DFT results

Im-3m Nb(100) on Pmc21 AlGaN2(010) [wurtzite (10-10)] by r2SCAN+rVV10 with HSE06 band edges (remark: this method failed a lab check: a barrier's change between two metals on one substrate) → n-type Schottky barrier 1.47 eV, p-type Schottky barrier 2.92 eV
cubic CdS(110)/spinel ZnRh2O4(110) interface by r2SCAN+rVV10 with HSE06 band edges → band offset VBM(film) − VBM(substrate) -0.51 eV, band offset CBM(film) − CBM(substrate) -1.33 eV
F-43m BeTe(110) on Pm-3m SrTiO3(110) by r2SCAN+rVV10 with HSE06 band edges → band offset VBM(film) − VBM(substrate) 3.30 eV, band offset CBM(film) − CBM(substrate) 2.35 eV
PdAs2 on AlN(000-1) by r2SCAN → γ_int 2.25 J/m2
C2/m Sr2Ru3O10(100) on I4/mcm CuAl2(211) by r2SCAN+rVV10 → work of separation per unit area 3.16 J/m2, closest atomic contact across the interface 1.73 Å, Φ(film) − Φ(substrate) -0.09 eV
orthorhombic Cr3C2(001) on monoclinic Li3TaO4(001) by r2SCAN+rVV10 (remark: this method failed a lab check: work of separation) → work of separation per unit area 1.57 J/m2
Cmcm SnSe(010) on P63/mmc InSe(0001) by r2SCAN+rVV10 → work of separation per unit area 0.31 J/m2, closest atomic contact across the interface 3.40 Å, dipole-induced potential shift at the interface -0.10 eV
hexagonal WN(0001)/HfO2(011) (Pbca) Schottky contact by r2SCAN+rVV10 with HSE06 band edges (remark: this method failed a lab check: a barrier's change between two metals on one substrate) → n-type Schottky barrier 1.30 eV, p-type Schottky barrier 4.71 eV